Computed values

Ru-doped Σ3 (110) twist grain boundary of bcc Mo, Mo-site substitution, solute areal density 1.19 nm⁻² by r2SCAN => closest Ru-Mo approach 2.68 Å, Ru solute Bader net charge -0.85 e, Δδ_n (normal expansion, relative to clean GB) -0.02 Å